Compound  System  Functional  Remark  Result
substrate-free Hf0.5Zr0.5O2 film 4 cation layers thick, cut parallel to the (001) plane of the non-polar Pbcn crystal  indices based on a 5.0 × 5.7 × 5.2 Å unit cell, layered Hf/Zr ordering, bare surfaces  one-shot HSE06 on r2SCAN+rVV10 orbitals and geometries  not checked against measurements; it may have no barrier to the lower form; only metastable  surface energy σ (mean of both faces) 1.57 J m-2; energy above the bulk monoclinic (P21/c) polymorph 773.9 meV per cation
unsupported 6-cation-layer HfO2 (001) slab cleaved from the tetragonal P42/nmc phase  Miller indices referred to a 3.6 × 3.6 × 5.2 Å cell, clean surface  r2SCAN on r2SCAN+rVV10 geometries  not checked against measurements; it may have no barrier to the lower form; only metastable  surface energy σ (mean of both faces) 1.49 J m-2; energy above the bulk monoclinic (P21/c) polymorph 540.4 meV per cation; absolute electrostatic potential energy difference between the vacuum regions on either side of the slab 0.00 eV